Computed values

| Crystal | Space group | System | Theory | Remark | Result |
|---|---|---|---|---|---|
| a single Ta adatom at an A step (with a square microfacet) of Pt(111) | - | - | r2SCAN+rVV10 | this method missed its lab check on barriers; the adatom is metastable, as it's lower once it enters or rearranges the surface; the program warned about an electronic state; the slab's magnetism may be an artefact | barrier to adatom hopping along the ascending step edge, on the lower terrace side 1.014 eV; hopping barrier for interlayer transport down the step, measured from the upper-edge site 1.367 eV; step-edge exchange barrier for downward transport, referenced to the adatom at the upper edge 0.005 eV |
| a shorted capacitor of polar (Pca21) Hf0.5Zr0.5O2 (001) between W(110) electrodes | - | 8 cation planes thick, ordered alloy, bcc W strained to fit the film, abrupt single-domain model, polarization counted from cubic fluorite, polarized from bottom to top, with one added H atom between cation planes 6 and 7 from the bottom, one per 79 Å², neutral cell | r2SCAN+rVV10 | not checked against measurements | nearest O neighbor distance of the added H, relaxed geometry 0.97 Å; nearest Hf neighbor distance of the added H, relaxed geometry 2.48 Å |
| amorphous In-Ga-O with In:Ga = 2:1 | - | In atom (bonded to 6 O at 2.06 to 2.53 Å), defect-free, quenched sample 3 | HSE06 on r2SCAN geometries | such values missed their lab check, which had only other elements; a learned potential made the glass; the sign means little, as η is near 1 | quadrupole coupling constant C_Q of ¹¹⁵In -188 MHz |
| zircon-type hafnium(IV) silicate | - | N at the O position paired with Y at the Hf position, charge 0, spin 1, about Cs symmetry, nucleus: Y with 7 O at 2.19 to 2.38 Å and 1 N at 2.68 Å, part of the defect, 2.68 Å from the atom with the most spin | HSE06 | the isotropic part lacks core polarization | ⁸⁹Y HFC principal value (smallest in magnitude) 1.78 MHz; intermediate-magnitude principal component of A(⁸⁹Y) 1.80 MHz; largest-magnitude principal value of the ⁸⁹Y hyperfine tensor -1.87 MHz |
| CH₃CH(CH₃)OH* → CH₃C(CH₃)OH* + H* step on the (111) facet of Rh precovered with 1.3 hfac per nm² | - | 1.57 nm² cell, hfac: hexafluoroacetylacetonate | harmonic transition-state theory on rev-vdW-DF2 | this method missed its lab check on clean surfaces' barriers; may be too fast, as any rise to the separated fragments isn't counted | log10 k_fwd (s⁻¹) at 200 °C 4.3; log10 k_fwd (s⁻¹) at 300 °C 5.8; log10 k_fwd (s⁻¹) at 400 °C 7.0 |
| initially bare InP(110), after adsorbing 20.4 F per nm² | - | removal of one surface atom as PF3(g), 1.47 nm² cell | RPBE//r2SCAN+rVV10 | not checked against measurements; a rebuilt layer, which a real surface needn't reach; an upper bound | removal energy of the most easily removed site found, with surface species providing any ligands -0.58 eV |
| NiCl₂* dissociation to NiCl* and Cl* on the Ni/Si-terminated NiSi(111) surface at a preadsorbed CH₃ coverage of 5.2 nm⁻² | - | 1.16 nm² cell | RPBE//rev-vdW-DF2 | the layer rearranges into a higher form than its reference, and a lower one may exist; it may split as it lands; the barrier may be too high, as the path starts above the reactants' lowest state | activation energy from the adsorbed reactant 0.48 eV |
| a shorted capacitor of polar (Pca21) Hf0.5Zr0.5O2 (001) between Ti-ended TiN(111) electrodes | - | 8 cation planes thick, ordered alloy, rock-salt TiN strained to fit the film, abrupt single-domain model, polarization counted from cubic fluorite, with Ti in place of all the outermost cations at its top interface, at the bottom electrode | PBEsol with a finer k-mesh on r2SCAN+rVV10 geometries | the same calculation in r2SCAN+rVV10 missed its lab check; sensitive to spin; electrons in the film probably pin an interface's barrier; includes any change in the interface's bonding | change in electron Schottky barrier height on polarization reversal (P away from minus toward the electrode) 0.39 eV |
| HF attack on the germanium model cluster Ge(GeH₃)(OH)₂-GeH₃ with Ge–Ge bond rupture in aqueous solution | - | 4 further explicit waters, etchant at 1 mol/L, associative path | ωB97M-V/SMD//B3LYP-D4 | this method missed its lab check | relative Gibbs energy of the pre-reactive complex (25 °C, separated reactants as zero) 18.8 kJ mol⁻¹; relative free energy ΔG of the adduct IM1 at 25 °C (separated reactants taken as zero) 51.3 kJ mol⁻¹; ΔG(separated reactants → TS2) for Ge–Ge bond cleavage at 25 °C 129.5 kJ mol⁻¹; Gibbs energy of the 2nd intermediate with respect to the infinitely separated reactants at 25 °C (bond ruptured, new group attached to the centre) 124.6 kJ mol⁻¹; Gibbs free energy change from the separated reactants to the product complex at 25 °C -1.9 kJ mol⁻¹ |
| Ti2CN | I41/amd | B trapped at a vacancy of N, B next to 6 Ti, one C atom moved from its own site to a site of N, including the vacancy's formation, B taken from B2H6 with release of H2, removed N referred to the pure element | RPBE on rescaled r2SCAN geometries | not checked against measurements | solution energy E_sol excluding zero-point energy 2.39 eV; ΔE_sol (with r2SCAN ZPE correction) 2.08 eV |
| rutile germanium(IV) oxide | - | Mn at the Ge position, charge 0, spin 3/2, about D2h symmetry, nucleus: O with 2 Ge at 1.87 to 1.91 Å and 1 Mn at 1.88 Å, 1.88 Å from the atom with the most spin, mean of 4 alike | HSE06 | - | Np↑ − Np↓ in the atom's PAW sphere -0.003 electrons |
| COOH adsorbed on I-precovered Mo(110) with 5.3 I atoms per nm² | - | 1.12 nm² cell | r2SCAN+rVV10//rev-vdW-DF2 | the same calculation in rev-vdW-DF2 missed its lab check on clean surfaces | formation energy E_f with respect to gaseous H₂O, CH₄ and H₂ 1.32 eV; adsorption energy difference from the bare surface (positive if weaker) 0.72 eV |